r2SCAN+D4 run on PtNiP4 (P-1) finished: incompressibility = 135 GPa
r2SCAN meta-GGA run on Cu2NiGe (P-3m1) finished: incompressibility = 163 GPa